According to GGA-PBEsol, the neutral point defect Te_Bi (site 1 of 3) in a sheet of Bi3SbTe6 (20-atom host supercell) has a calculated widest gap near the Fermi level of 0.247 eV and a calculated gap between filled and empty levels of 0.000 eV. According to AM05, TaNbCo3Ga (space group P-6m2, no. 187) has a formation energy of -0.33 eV per atom. At the DFT-LDA level, an ultrathin sheet of 2H-SnS2 (space group P-3m1, no. 164) (2-layer slab) shows a mean electron effective mass of 0.38 electron masses. According to GGA-PBE, the SnSi3 (010) surface (space group Fmm2, no. 42) (4.8-Å-thick slab passivated with hydrogen) has an ionization potential of 4.97 eV. According to AM05, the ZrNF (110) surface (space group F-43m, no. 216) (film thickness 7.3 Å) has an electron affinity of 1.89 eV. At the HSE level, the Ge2ScSbTe5 (010) surface (space group Cm, no. 8) (film thickness 11.9 Å) shows an ionization potential of 4.94 eV. At the SevenNet-0 (machine-learned potential) level, the rh-In2O3 (10-11) surface (film thickness 9.2 Å) shows a surface energy of 1.25 J/m². At the revPBE level, the point defect Zn_Al in GaAlSb2 (space group P3m1, no. 156) (11.1% Zn substitution) shows a calculated gap between filled and empty levels of 0.000 eV. According to GGA-PBEsol, SnSi7 (space group Cm, no. 8) has a density of 3.034 g/cm³, a mean distance to the nearest neighbour of 2.377 Å, a lattice constant a of 14.62 Å, a lattice constant b of 3.918 Å, a lattice constant c of 6.791 Å and a β of the conventional cell of 117.5 °. At the MACE-MPA-0 (machine-learned potential) level, Ru3IrO8 (space group Pmmm, no. 47) shows a shear modulus (Hill average) of 78.05 GPa, a Young's modulus (Hill average) of 211.4 GPa and a Poisson's ratio (Hill average) of 0.354. At the revTPSS level, C15 ScNi2 shows a density of states within about 0.4 eV of the Fermi level of 0.786 states/eV per atom. At the GGA-PBEsol level, the neutral point defect V_Zn (site 2 of 5) in Zn5S2Te3 (space group Cm, no. 8) (30-atom host supercell) shows a mean outward shift of the defect site's first shell of neighbours of -0.263 Å and a largest shift of a host atom of 0.270 Å.